Q: What does r2SCAN give for a 2D slab of TaGaOCl4 (C2, no. 5) (number of layers: 1)?
A: The electron affinity is 5.00 eV.

Task: estimate the PBEsol result for the (001) surface plane of ZnSb2 (P21/c, no. 14) (t_film = 8.6 Å).
Answer: electron affinity 3.90 eV

Task: estimate the PBEsol+D3(BJ) result for the (100) surface plane of Sr2ZnPAs (P21/m, no. 11) (t_film = 14.1 Å).
Answer: electron affinity 2.01 eV

Task: estimate the r2SCAN result for the (110) surface of Fr2ScAgCl6 (Fm-3m) (11.0 Å film).
Answer: electron affinity 3.35 eV

Task: estimate the HSE06 result for the (100) surface plane of CdHg2Zn2Te5 (C2, no. 5) (t_film = 5.0 Å).
Answer: electron affinity 2.98 eV

Task: estimate the r2SCAN result for a 2D slab of PbZnO2 (P4mm, no. 99) (2-layer) (remark: doubtful).
Answer: electron affinity 3.95 eV

Q: What does PBEsol give for the (010) surface of Sc2Te3 (C2/c) (18.3 Å film)?
A: The electron affinity is 4.64 eV.

Q: What does vdW-DF2 give for the (100) surface plane of CeCuOS (P4/nmm, no. 129) (t_film = 3.8 Å)?
A: The electron affinity is 3.84 eV.

Q: What does TM give for the (010) surface of CaZnAs (C2/m) (6.3 Å film)?
A: The electron affinity is 3.35 eV.

Q: What does HSE06 give for the (11-20) surface of RbScS2 (R-3m) (7.6 Å film)?
A: The electron affinity is 1.80 eV.

Task: estimate the HSEsol result for the (010) surface of GaAl2AsSb2 (Cm) (6.4 Å film).
Answer: electron affinity 4.77 eV

Task: estimate the HSE06 result for the (110) surface plane of Ga2SiSe (I-42d, no. 122) (t_film = 6.0 Å).
Answer: electron affinity 4.60 eV